formula  system  method  remark  result
amorphous HfO$_2$ surface with an OH density of 6.7 nm⁻²  reaction O-H* + HfCl4 → O-HfCl3* + HCl at a full inhibitor layer of 2,2,6,6-tetramethyl-3,5-heptanedione (enol) (bound by Hthd + OH* → C11H19O2* + H2O; 1.7 per nm²), less one molecule per cell,, A = 1.19 nm² per cell  rev-vdW-DF2//r2SCAN+rVV10  not checked against measurements; an unconfirmed saddle; one patch of a glass that a learned potential made  transition-state energy relative to the separated reactants -1.61 eV; activation energy E$_a$ referenced to the adsorbed state 0.56 eV; TS energy on the inhibited surface relative to that on the uninhibited surface, each at its best site -0.30 eV
tetragonal P4mm PbTiO$_3$(001) ferroelectric capacitor with Pt(001) electrodes under short-circuit boundary conditions  17 cation planes thick, ending in PbO, fcc Pt strained to fit the film, abrupt single-domain model, with La in place of all the outermost cations at its top interface, polarized away from the top interface  PBEsol on r2SCAN+rVV10 geometries  not checked against measurements; a band edge is near the Fermi level in r2SCAN+rVV10, so carriers may spill into the film  Φ$_n$(top interface) − Φ$_n$(stoichiometric top interface) 0.43 eV